Q: What does B3LYP-D3(BJ) give for the (HF)2(H2S) model?
A: The greatest H-F bond lengthening is 3.08 pm.